* PdSc$_7$W$_{12}$O$_{48}$ [P1, #1]: r2SCAN meta-GGA (remark: the magnetic order is undecided) net spin moment 0.01 μ_B/atom